Computed values

According to rev-vdW-DF2, the band of the Mo-O stretch of O bonded to Mo and Si (mixed with the Si-O stretch of O bonded to Mo and Si; one mode per cell) at the reacting site before the step O-MoCl4* + AlEt3 → O-MoEtCl3* + AlEt2Cl (earlier: MoCl5 binds at O-H and loses Cl as HCl) on Q³ α-cristobalite SiO₂(101) surface (4.9 SiOH nm⁻²) (1.6 nm² cell) has an average length of the stretching bonds of 1.803 Å.
According to GGA-PBEsol, the band of the C-H stretch of CH3 bonded to N (the 3rd highest in wavenumber of 4 such; one mode per cell) at the reacting site after the step Hf(NMe2)4 → Hf(NMe2)3* + NMe2* on Ru(0001) with 0.25 ML of O in hcp hollows, (2×2) (1.0 nm² cell) (remark: the product may have lower forms) has an average length of the stretching bonds of 1.123 Å.
At the r²SCAN+rVV10 level, the band of the O-H stretch of hydrogen-bonded OH bonded to Ga and In (one mode per cell) at the reacting site before the step O-H* + O-SiH2(NHtBu)* → (O)2SiH2* + tBuNH2 (earlier: SiH2(NHtBu)2 binds at O-H and loses NHtBu as tBuNH2) on InGaZnO₄ (amorphous, surface OH: 6.9 nm⁻²) (1.2 nm² cell) (remark: one small patch, and a learned potential made the glass) shows an average length of the stretching bonds of 0.991 Å, a Cartesian force constant of the bonded pair projected onto the bond axis of 36.2 eV/Å² and a d(H···N) of 1.88 Å.
According to GGA-PBEsol, the band of the C-H stretch of CH3 bonded to In and Mo (the higher in wavenumber of 2 such; one mode per cell) at the reacting site after the step InMe3 → InMe2* + Me* on bare Mo(110) (1.1 nm² cell) (remark: the product may have lower forms) has an average length of the stretching bonds of 1.104 Å.
According to GGA-PBEsol, the band of the Hf-N stretch of N bonded to two C and Hf (mixed with the rock of CH3 bonded to N; symmetric N-C stretch of CH3 bonded to N; one mode per cell) at the reacting site after the step Hf(NMe2)4 → Hf(NMe2)3* + NMe2* on clean (100) face of germanium with p(2×2)-ordered buckled dimers (1.3 nm² cell) (remark: another conformer than in r2SCAN+rVV10; the product may have lower forms) has an average length of the stretching bonds of 1.997 Å.
At the GGA-PBEsol level, the band of the antisymmetric Ru-C stretch of CH bonded to two C and Ru (mixed with the skeletal bend at CH bonded to two C and Ru; 2 modes per cell) at the reacting site after the step RuCp2 → Ru(C5H5)* + C5H5* on clean Rh(111) surface (1.0 nm² cell) (remark: the product may have lower forms) shows an average length of the stretching bonds of 2.218 Å.
According to rev-vdW-DF2, the band of the antisymmetric N-H stretch of weakly hydrogen-bonded NH2 bonded to Si (2 modes per cell) at the reacting site after the step N-H* + Mo(NtBu)2(NMe2)2 → N-Mo(NtBu)2(NMe2)* + HNMe2 on β-Si₃N₄(0001) with NH₂ and NH coverages of 6.0 and 6.0 nm⁻² (1.5 nm² cell) (remark: the product may have lower forms) has an average length of the stretching bonds of 1.020 Å.
According to GGA-PBEsol, the band of the C-C stretch of CH3 bonded to C (mixed with the rock of CH3 bonded to C; the higher in wavenumber of 2 such; one mode per cell) at the reacting site after the step O-H* + Ru(EtCp)(dmpd) → O-Ru(EtCp)* + Hdmpd (dmpd = 2,4-dimethylpentadienyl) on hydroxylated m-HfO₂(1̄11) surface (OH coverage: 2.3 nm⁻² terminal, 2.3 nm⁻² bridging) (1.3 nm² cell) (remark: the product may have lower forms) has an average length of the stretching bonds of 1.519 Å.
According to r²SCAN+rVV10, the band of the antisymmetric Si-C stretch of CH3 bonded to Si (mixed with the Al-O stretch of OH bonded to two Al; rock of CH3 bonded to Si; 2 modes per cell) at the reacting site before the step O-SiMe3* + TiCl4 → O-TiCl3* + SiMe3Cl (earlier: SiMe3(NMe2) binds at O-H and loses NMe2 as HNMe2) on hydroxylated α-Al₂O₃(0001) (15.3 bridging OH/nm²) (1.4 nm² cell) has an average length of the stretching bonds of 1.881 Å, a Cartesian force constant of the bonded pair projected onto the bond axis of 13.8 eV/Å² and a participation of the named motion in the band of 42 %.
According to rev-vdW-DF2, the band of the Si-Si stretch of SiH3 bonded to Si (mixed with the Si-Si stretch of SiH2 bonded to two Si; motion of the slab's own bonds; one mode per cell) at the reacting site before the step Si2H5* → SiH* + SiH4(g) (at two bonded surface atoms (Si-Si2H5 and Si-H)) on Si(110) with adsorbed H covering the rest of the surface (1.3 nm² cell) has an average length of the stretching bonds of 2.351 Å.
According to GGA-PBEsol, the band of the Mo-F stretch of F bonded to Al and Mo (the 3rd highest in wavenumber of 3 such; one mode per cell) at the reacting site after the step MoF6 → MoF5* + F* on bare Al(111) (1.1 nm² cell) (remark: the product may have lower forms) has an average length of the stretching bonds of 2.171 Å.
According to GGA-PBEsol, the band of the antisymmetric Hf-O stretch of O bonded to Hf and three La (mixed with the antisymmetric La-O stretch of O bonded to Hf and three La; one mode per cell) at the reacting site after the step O-H* + O-HfCl3* → (O)2HfCl2* + HCl (earlier: HfCl4 binds at O-H and loses Cl as HCl) on hydroxylated hexagonal La2O3(0001), with 10.0 OH per nm² (1.2 nm² cell) (remark: one of several forms of this termination; the product may have lower forms) has an average length of the stretching bonds of 2.031 Å.
According to rev-vdW-DF2, the band of the Mo-O stretch of O bonded to Mo and Ti (mixed with the symmetric Mo-O stretch of O bonded to Mo and two Ti; one mode per cell) at the reacting site after the step MoO2Cl2 → MoO2Cl* + Cl* on bare rutile TiO₂(110) (1.1 nm² cell) (remark: the product may have lower forms) has an average length of the stretching bonds of 1.830 Å.
At the rev-vdW-DF2 level, the band of the N-C stretch of CH2 bonded to C and N (mixed with the N-C stretch of CH3 bonded to N; 2 modes per cell) at the reacting site after the step N-H* + Hf(NEtMe)4 → N-Hf(NEtMe)3* + HNEtMe on AlN(10-10), with one NH2 on each top Al and one H on each top N (0.9 nm² cell) (remark: the product may have lower forms) shows an average length of the stretching bonds of 1.458 Å.
At the rev-vdW-DF2 level, the band of the symmetric C-H stretch of CH3 bonded to Si (3 modes per cell) at the reacting site after the step O-H* + SiMe3(NMe2) → O-SiMe3* + HNMe2 on hydroxylated bixbyite Y₂O₃(111) slab carrying 3.1 bridge-bonded OH per nm² (1.9 nm² cell) (remark: the product may have lower forms) shows an average length of the stretching bonds of 1.106 Å.